Calculated properties

crystal  case  functional  remark  Al 2p core-level binding energy shift relative to substitutional Al on the La site in charge state 0 [eV]  initial-state contribution to the Al 2p core-level shift relative to substitutional Al on the La site in charge state 0 [eV]  final-state contribution to the Al 2p core-level shift relative to Al on the La site in charge state 0 [eV]
hexagonal La2O3  pair made of an O self-interstitial and an Al-for-La substitution, charge -2, atom: Al with 4 O at 1.77 to 1.82 Å, part of the defect  r2SCAN ΔSCF  such values missed their lab check, which had only other elements  -0.25  -0.24  -0.01